We ran PBE on monoclinic hafnium(IV) oxide(010) (P21/c, No. 14) (10.3 Å film) and found that its ionisation energy is 3.63 eV.